optB88-vdW predicts that the (100) facet of lithium orthoniobate (space group I4/mmm) (t_film = 10.2 Å) has a theoretical band gap of 1.59 eV.

LDA predicts that Ti2WAl (space group P4/mmm) has a theoretical band gap of 0.00 eV.

PBEsol predicts that Hf3SnO8 (space group P-43m) has a theoretical band gap of 3.95 eV.

HSE06 predicts that the (10-10) facet of KFeMo2O8 (space group P-3m1) (t_film = 4.9 Å) (remark: doubtful: the cell's symmetry or starting geometry may have kept it from a lower structure) has a theoretical band gap of 2.20 eV.